Calculated properties

Q: What does HSE06 give for ordered ScTa0.5Nb0.5Ge in P-4m2 (remark: doubtful: the cell is unstable against strain in DFT)?
A: The single-crystal elastic constant C11 is 114.6 GPa, the single-crystal elastic constant C12 is 172.7 GPa, the single-crystal elastic constant C13 is 76.66 GPa, the single-crystal elastic constant C33 is 248.3 GPa and the single-crystal elastic constant C44 is 69.32 GPa.

Measurements on TiAl3 (I4/mmm) find a formation enthalpy of -34 kcal/mol.
Task: estimate the LDA result for D022 TiAl3 in I4/mmm.
Answer: formation energy -0.42 eV per atom

Task: estimate the PBEsol result for ordered HgSe0.5Te0.5 in P3m1 (remark: without LO-TO splitting).
Answer: highest phonon wavenumber at q = 0 (without LO–TO splitting) 167 cm-1

Task: estimate the PBEsol result for Hf2PbSiO8 in Cmm2.
Answer: directionally averaged hole effective mass (harmonic mean) 2.084 m_e, Hill shear modulus 98.32 GPa, polycrystalline Young's modulus (Hill) 254.9 GPa, VRH Poisson's ratio 0.296 and vL (polycrystal) 6.283 km s⁻¹

Measurements on KCN (Fm-3m) find a refractive index of 1.41 (single crystal, at 589 nm, 298 K).
Task: estimate the PBEsol result for antiferroelectric KCN.
Answer: average ε∞ 2.114 and direction-averaged n(0) 1.454

Q: What does r2SCAN+SOC give for MoTaNb2W4 in C2/m?
A: The DOS within ~0.2 eV of EF is 0.466 states/eV per atom.

Task: estimate the PBEsol result for epsilon-TiO (-0.8% biaxial strain in the (10-10) plane).
Answer: DOS within ~0.2 eV of EF 0.145 states/eV per atom, E(ε) − E(0) 1.925 meV atom⁻¹ and average in-plane stress (σxx + σyy)/2 (tensile > 0) -3.854 GPa

Q: What does PBEsol give for Ti2VMo9 in Immm?
A: The formation energy is -0.12 eV per atom.

Q: What does PBEsol give for Co3Nb2O8 in P-1?
A: The bulk modulus is 180 GPa.

Task: estimate the rVV10 result for ordered InTe0.5Se0.5 in P-6m2.
Answer: single-crystal elastic constant C44 9.86 GPa and VRH Poisson's ratio 0.285

Q: What does SOGGA give for ordered W0.75Mo0.25 in R-3m?
A: The DOS within ~0.4 eV of EF is 0.514 states/eV per atom.

Q: What does r2SCAN give for LiScNiPb in F-43m?
A: The directionally averaged hole effective mass (harmonic mean) is 0.320 m_e, the Hill shear modulus is 57.59 GPa, the polycrystalline Young's modulus (Hill) is 142.3 GPa, the single-crystal elastic constant C11 is 145.1 GPa and the single-crystal elastic constant C12 is 61.79 GPa.

Q: What does vdW-DF2 give for BaGeTeO6 in P-6c2 (remark: doubtful)?
A: The directionally averaged hole effective mass (harmonic mean) is 2.032 m_e.

Task: estimate the HSE06 result for HfZrTi2As2 in I4mm.
Answer: single-crystal elastic constant C33 282.5 GPa, single-crystal elastic constant C44 72.62 GPa, VRH Poisson's ratio 0.274, vL (polycrystal) 5.606 km s⁻¹, vt (polycrystal) 3.126 km s⁻¹ and Debye temperature ΘD from the average sound velocity 400.4 K

Q: What does PET-OMat-S (machine-learned potential) give for ordered CdS0.2Se0.4Te0.4 in R3m?
A: The lowest Γ-point phonon frequency excluding acoustic modes (imaginary reported as negative) is -41.29 cm-1.

Task: estimate the r2SCAN result for Ru2AlSi in Fm-3m (-0.5% uniaxial strain along [110]).
Answer: atomic volume 12.6 Å3/atom

Task: estimate the PBEsol result for KBiSeTe in R3m.
Answer: atomic volume 32.8 Å3/atom

Task: estimate the PET-MAD-S 1.6 (machine-learned potential) result for LaIrZn in P-6m2 (+2.4% uniaxial strain along [1-100], other dimensions held) (remark: without LO-TO splitting).
Answer: highest phonon wavenumber at q = 0 (without LO–TO splitting) 189 cm-1

Task: estimate the vdW-DF-cx+SOC result for VWS2Te2 in P3m1.
Answer: DOS within ~0.2 eV of EF 0.341 states/eV per atom, maximum atom-resolved spin moment 0.674 μ_B and magnitude of the largest atomic orbital magnetic moment 0.013 μ_B

Task: estimate the r2SCAN result for SnSSe in I212121.
Answer: formation energy -0.41 eV per atom

Q: What does PBEsol give for Mo3C2 in C2/m?
A: The DOS within ~0.2 eV of EF is 0.566 states/eV per atom.

Task: estimate the PBEsol result for BaGa in R-3m (+1.5% uniaxial strain along [11-20]).
Answer: E(ε) − E(0) 1.113 meV atom⁻¹ and applied uniaxial stress (σ > 0 for tension) 0.703 GPa

Task: estimate the SevenNet-0 (machine-learned potential) result for Ba2Mg2As2O in I4/mmm (remark: doubtful: it relaxed to a cell whose proportions differ from the given one's by over 8%).
Answer: single-crystal elastic constant C44 28.49 GPa, VRH Poisson's ratio 0.313, vL (polycrystal) 4.806 km s⁻¹, vt (polycrystal) 2.509 km s⁻¹ and Debye temperature ΘD from the average sound velocity 280.5 K

Q: What does r2SCAN0 give for ordered Al0.5In0.5Se in Cm?
A: The calculated minimum direct band gap is 2.905 eV.